| Formula | Theory | Result |
|---|---|---|
| Cu₂CdGeSe₄(001)/Ge(110), coincidence cell 2 | r2SCAN+rVV10 | ideal work of separation 0.583 J/m2; closest atomic contact across the interface 2.47 Å; interface dipole potential step ΔV -0.406 eV |
| Na(110) in contact with KBr(001) | r2SCAN+rVV10 | interface distance d_int 3.42 Å |